Computed values

At the transition-state theory on optB88-vdW//r²SCAN+rVV10 level, the reaction O-H* + HfCl4 → O-HfCl3* + HCl at a full inhibitor layer of dichlorodimethylsilane (bound by SiMe2Cl2 + H* → SiC2H6Cl* + HCl; 3.3 per nm²), less one molecule per cell, on non-crystalline HfO2 with 6.7 surface OH groups per square nanometer (1.19 nm² periodic slab, gas held at 10 Pa) (remark: not checked against measurements; one patch of a glass that a learned potential made; with estimated vibrations) shows a log10 of the net rate per site in s⁻¹, ignoring competing reactions (150 °C) of 0.6, a log10 of the net rate per site in s⁻¹, ignoring competing reactions (250 °C) of 0.3 and a log10 of the net rate per site in s⁻¹, ignoring competing reactions (350 °C) of 0.1.
At the r²SCAN+rVV10 level, the reaction [C4H9S]* + TiBr4 → Br* + [C4H9S]TiBr3 at a full inhibitor layer of butanethiol (bound by BuSH → C4H9S* + ½ H2; 5.7 per nm²) on clean (0001) surface of ruthenium (A = 1.57 nm² per cell) (remark: not checked against measurements) shows a reaction energy (from the separated reactants to the separated products) of 1.48 eV.
According to rev-vdW-DF2//r²SCAN+rVV10, tricarbonyl(trimethylenemethane)ruthenium adsorbed on a full inhibitor layer of 1,2-ethanedithiol (bound by ethanedithiol → C2H5S2* + ½ H2; 3.4 per nm²) on bare TiN(100) surface (A = 1.78 nm² per cell) (remark: not checked against measurements; its electronic state is in doubt; the reference layer relaxed to a lower form) has a molecular adsorption energy (negative if bound) of -0.38 eV.
According to rev-vdW-DF2//r²SCAN+rVV10, the reaction MoF6 → MoF5* + F* at a full inhibitor layer of butanal (bound by butanal → C4H7O* + ½ H2; 4.0 per nm²), less one molecule per cell, on bare W(110) (1.48 nm² cell) (remark: not checked against measurements) has a transition-state energy (relative to the separated reactants) of -2.54 eV, an activation barrier (from the adsorbed state) of 0.01 eV, a shift of the transition-state energy by the inhibitor (inhibited less uninhibited surface, each at its best site) of 0.07 eV and a reaction energy (from the separated reactants to the adsorbed products) of -2.65 eV.
According to optB88-vdW//r²SCAN+rVV10, the reaction O-H* + Ru(tmm)(CO)3 → O-Ru(CO)3(tmm·H)* (Ru(tmm)(CO)3 = tricarbonyl(trimethylenemethane)ruthenium) at a full inhibitor layer of phenylphosphonic acid (bound by PhPO3H2 + OH* → PC6H6O3* + H2O; 3.4 per nm²), less one molecule per cell, on amorphous SiO2 with 4.1 OH per nm² (1.45 nm² cell) (remark: not checked against measurements; one patch of a glass that a learned potential made; the slab has a lower form) has a transition-state energy (relative to the separated reactants) of 0.52 eV, an activation barrier (from the adsorbed state) of 1.56 eV, a shift of the transition-state energy by the inhibitor (inhibited less uninhibited surface, each at its best site) of 0.62 eV and a reaction energy (from the separated reactants to the adsorbed products) of -0.17 eV.
At the transition-state theory on optB88-vdW//r²SCAN+rVV10 level, tricarbonyl(trimethylenemethane)ruthenium adsorbed on clean (110) surface of copper (A = 1.08 nm² per cell) (remark: not checked against measurements; the adsorbed molecule has a nearly broken bond) shows a Arrhenius activation energy of molecular desorption (250 °C) of 2.06 eV, a log10 of the rate constant of molecular desorption in s⁻¹ (150 °C) of -5.9, a log10 of the rate constant of molecular desorption in s⁻¹ (250 °C) of -1.2, a log10 of the rate constant of molecular desorption in s⁻¹ (350 °C) of 2.0 and a log10 of the rate constant of molecular desorption in s⁻¹ (450 °C) of 4.3.
According to transition-state theory on optB88-vdW//r²SCAN+rVV10, tricarbonyl(trimethylenemethane)ruthenium adsorbed on a full inhibitor layer of pinacolborane (bound by HBpin + H* → BC6H12O2* + H2; 1.7 per nm²) on amorphous Si3N4 with 4.3 NH2 and 4.3 NH per nm² (1.16 nm² cell) (remark: not checked against measurements; one patch of a glass that a learned potential made; the slab has a lower form; with estimated vibrations) has a log10 of the rate constant of molecular desorption in s⁻¹ (150 °C) of 9.8, a log10 of the rate constant of molecular desorption in s⁻¹ (250 °C) of 11.3 and a log10 of the rate constant of molecular desorption in s⁻¹ (350 °C) of 12.3.